Computed values

α-quartz SiO2(10-10) surface with 7.6 vicinal silanols/nm², band of the rock of CH3 bonded to Si (mixed with the antisymmetric Si-C stretch of CH3 bonded to Si; motion of the slab's own bonds; the 3rd highest in wavenumber of 3 such; 2 modes per cell) at the reacting site after the step O-H* + SiMe3(NMe2) → O-SiMe3* + HNMe2, cell area 1.3 nm² | rev-vdW-DF2 (remark: not checked against measurements; the product may have lower forms; less sure, as it couples to atoms that were held) | IR intensity per cell with the field normal to the surface 1.8 km/mol